According to r2SCAN+rVV10, amorphous Nb20.6Ti9.3O70.1 (remark: a learned potential made the glass) has a site-averaged Nb Born charge of 6.44 e, a site-averaged O Born charge of -2.61 e and a site-averaged Ti Born charge of 5.44 e.

According to r2SCAN+rVV10, amorphous Ge13S64Se23 (remark: a learned potential made the glass) has a density of 2.832 g/cm3, an elastic modulus of 10.786 GPa, an average coordination number of 2.260, a mean bond distance of 2.204 angstrom and an E_form of -0.044 eV atom⁻¹.